Simulation summary

Compound  Space group  Functional  Volume [Å^3/atom]
Ag2Cu7  I4/mmm  r2SCAN meta-GGA  12.8